First-principles data

Within r²SCAN, intermetallic Mg5ZnGa6 [Immm] is found to have an average DOS within approximately ±0.4 eV of the Fermi level of 0.325 states/eV per atom.
Within r²SCAN, a neutral In vacancy (site 2 of 3) in In3Ga4Sb7 [P1] (28-atom cell) is found to have an average outward movement of the atoms coordinating the defect site of -0.404 angstrom and a maximum host-atom displacement Δr_max of 0.465 angstrom.
Within r²SCAN, a (100)-oriented Ti2Sr2As2OF2 surface [I4/mmm] (slab thickness = 6.0 Å) is found to have a vacuum work function of 3.0 eV.
The (100) facet of titanium niobium germanide (Ti2NbGe2) [P4/mbm] (slab thickness = 10.2 Å) was studied in GGA-PBEsol, where its surface energy σ equals 2.5 J/m^2.
a (001)-oriented intermetallic NbPt8 surface [I4/mmm] (slab thickness = 5.9 Å) was studied in HSE, where its average DOS within approximately ±0.2 eV of the Fermi level equals 0.650 states/eV per atom.
Substitutional F on the O site (site 3 of 3) in calcium copper oxide (Ca3Cu2O5) [Immm] (doped with 20% fluorine) was studied in r²SCAN, where its average DOS within approximately ±0.4 eV of the Fermi level equals 0.167 states/eV per atom.
a (100)-oriented intermetallic VZnGa2 surface [I-4m2] (slab thickness = 7.3 Å) was studied in HSE, where its calculated VBM–CBM gap equals 0.0 eV.
Within GGA-PBEsol, substitutional S on the Se site in scandium selenide (Sc2Se) [P63/mmc] (substitution level 1/8) is found to have an average DOS within approximately ±0.4 eV of the Fermi level of 1.286 states/eV per atom.
A neutral Cs vacancy defect in AuCsTe2Se [C2/c] (40-atom supercell, referenced to the pure elements) was studied in OFR2 (remark: doubtful: it includes the strain energy of another functional's geometry), where its defect formation enthalpy ΔH_f equals 3.2 eV.
Within DFT-LDA, the (10-11) facet of barium bismuth oxide (BaBi2O6) [P-31m] (slab thickness = 14.8 Å) is found to have an electron affinity χ of 5.8 eV.
Within HSE, a (100)-oriented intermetallic EuGa4 surface [I4/mmm] (slab thickness = 8.6 Å) is found to have a vacuum work function of 4.0 eV.
Within r²SCAN, substitutional Hf on the Zr site in ferroelectric orthorhombic zirconium oxide (substitution level 1/8) is found to have a lattice parameter a of 5.279 angstrom, a length of lattice vector b of 5.068 angstrom, a cell parameter along the c axis of 5.092 angstrom, a mean dopant-site bond length (CN = 7) of 2.145 angstrom and a per-atom volume change ΔV/V_0 of -0.469 %.